Computed values

Calculations on LaZn3N3 (P6_3/m, hexagonal) with HSE06 hybrid DFT yield a theoretical smallest direct gap of 1.73 eV and a density of 6.02 g/cm³. Calculations on CaIBr (Imma) with r²SCAN+rVV10 yield a theoretical smallest direct gap of 4.32 eV.